[GGA-PBEsol] SrZn2GeSi [I4mm, tetragonal]: average volume per atom = 19.1 Å³/atom
[HSE06] MoGe2C3 [P3m1], on the lattice of MoSi2C3: DOS near EF (about ±0.2 eV) = 0.137 states/eV per atom